{"formula": "WPtCu", "sg": "I4mm", "xc": "DFT-PBEsol", "resistivity at 300 K [μΩ cm]": 13}
{"formula": "strontium cadmium silicide Sr₂CdSi", "sg": "Amm2", "case": "at the lattice parameters of Sr₂InSi", "xc": "DFT-PBEsol", "remark": "doubtful", "resistivity at 300 K [μΩ cm]": 124}